Calculated properties

r2SCAN run on Al2B2PSbAs2 (space group P1) finished: mixing energy relative to Al2B2PAs3 and Al2B2PSb3 in the Cm structure = 58.35 meV/atom